r²SCAN run on Zn₈CuPd₂ (P1̄) finished: real dielectric function ε_1(633 nm) = -11, ε″(633 nm) = 15
r²SCAN run on Au₁₀Pd₂Ba (Fmmm) finished: real dielectric function ε_1(633 nm) = -4.6, ε″(633 nm) = 15
r²SCAN run on CaTa4N6 (Cmcm) finished: real dielectric function ε_1(633 nm) = -0.23, ε″(633 nm) = 22
r²SCAN run on Ru₂Ba₂Si₂C (C2/m) finished: real dielectric function ε_1(633 nm) = 4.6, ε″(633 nm) = 12
r²SCAN run on Al₈Sc₃Y (R3m) finished: real dielectric function ε_1(633 nm) = -0.21, ε″(633 nm) = 40
r²SCAN run on SnZn₅Sr₂ (Cmcm) finished: real dielectric function ε_1(633 nm) = -1.4, ε″(633 nm) = 20
r²SCAN run on CuIrRh₂Y₄ (P4/mmm) finished: real dielectric function ε_1(633 nm) = -4.9, ε″(633 nm) = 9.3
r²SCAN run on AlInHf₄C₂ (P6̄m2) finished: real dielectric function ε_1(633 nm) = 5.0, ε″(633 nm) = 18
r²SCAN run on BiPtAs (P2₁3) finished: real dielectric function ε_1(633 nm) = 11, ε″(633 nm) = 32
r²SCAN run on MgZrSn (Pnma) finished: real dielectric function ε_1(633 nm) = 4.8, ε″(633 nm) = 18
r²SCAN run on InPd₂SrGe (P4/nmm) finished: real dielectric function ε_1(633 nm) = -12, ε″(633 nm) = 9.4
r²SCAN run on Al₃AuY₄ (P4/mmm) finished: real dielectric function ε_1(633 nm) = -3.2, ε″(633 nm) = 26
r²SCAN run on YAu2Al3 (P6/mmm) finished: real dielectric function ε_1(633 nm) = -3.5, ε″(633 nm) = 20
r²SCAN run on GaCu₂Sr₂ (Immm) finished: real dielectric function ε_1(633 nm) = -7.8, ε″(633 nm) = 12
r²SCAN run on Zr4CuInC2 (P-6m2) finished: real dielectric function ε_1(633 nm) = 1.7, ε″(633 nm) = 13
r2SCAN+rVV10 run on K₂Po₅ (C2/m) finished: real dielectric function ε_1(633 nm) = 6.4, ε″(633 nm) = 16
r²SCAN run on Fe₃MnZr₂ (P6₃/mmc) finished: real dielectric function ε_1(633 nm) = 1.1, ε″(633 nm) = 29
r²SCAN run on RhSrAs (I4₁md) finished: real dielectric function ε_1(633 nm) = -4.7, ε″(633 nm) = 12
r²SCAN run on AgPd₂Zr₂ (P4/mbm) finished: real dielectric function ε_1(633 nm) = 2.9, ε″(633 nm) = 16
r²SCAN run on ZrTaC2 (R-3m) finished: real dielectric function ε_1(633 nm) = 1.2, ε″(633 nm) = 5.2
r2SCAN+rVV10 run on LaSr₂Te₃ (P3̄m1) finished: real dielectric function ε_1(633 nm) = 2.5, ε″(633 nm) = 1.5
r²SCAN run on Sn₃NiSr (I4mm) finished: real dielectric function ε_1(633 nm) = -2.4, ε″(633 nm) = 26
r²SCAN run on CoMo₂ (I4/mcm) finished: real dielectric function ε_1(633 nm) = 3.9, ε″(633 nm) = 37
r²SCAN run on CuY₄S₂ (Cmcm) finished: real dielectric function ε_1(633 nm) = -0.19, ε″(633 nm) = 7.8